formula  case  functional  remark  segregation energy of the most favorable segregation site, with respect to an interstitial site in bulk NiSi$_2$ (negative for binding) [eV]
interstitial F at the Σ3 (111)[1-10] symmetric tilt grain boundary in fluorite NiSi2  one solute atom per 0.88 nm²  GGA-PBEsol  not checked against measurements  -1.25